- C40 vanadium disilicide (P6222): RPBE + Boltzmann transport (remark: the same calculation in r2SCAN missed its lab check) ρph along the a axis at 373 K 88.4 μΩ-cm, c-axis phonon-limited resistivity at 373 K 46.6 μΩ-cm, direction-averaged phonon-limited resistivity at 373 K 68.1 μΩ-cm